Within DFT (LDA), Pt2B (Fddd, #70) is found to have a density of states within about 0.4 eV of the Fermi level of 0.304 states/eV per atom.
Within r²SCAN+D4+SOC, a phosphorus dopant on a tellurium site (site 1 of 5) in MgCd5SeTe5 (Pm, #6) (site fraction 1/10) (remark: doubtful: it includes the strain energy of another functional's geometry) is found to have a substitution energy of 1.60 eV.
SrCu3O4 (P4/mmm, #123) was studied in DFT-HSE06, where its largest spin moment on one atom equals 0.758 μB.
Within DFT (LDA), 1T-PtSe2 (P-3m1) is found to have a density of states within about 0.4 eV of the Fermi level of 0.268 states/eV per atom.
A neutral nickel-on-silicon antisite (next to 3 Co and 1 Ni) in Hf2CoNiSi2 (R3m, #160) (24-atom host supercell) was studied in DFT-PBEsol, where its density of states within about 0.4 eV of the Fermi level equals 0.830 states/eV per atom, its net spin moment of the cell equals 0.000 μB and its largest spin moment on one atom equals 0.000 μB.
Within r²SCAN+rVV10, P substituting for Se in CuIn5S4Se4 (P-42m) (1 in 8) is found to have a substitution energy of 1.62 eV.
A (110) film of MoIr (about 10 Å thick ({100} on the underlying cubic axes)) was studied in PBEsol+SOC, where its calculated band gap equals 0.00 eV.
NaAl11N12 (R3, #146) (distant pair) was studied in SOGGA (remark: doubtful: the cells may be in different spin or electronic states, so their differences needn't come from the stated change), where its largest spin moment on one atom equals 0.036 μB.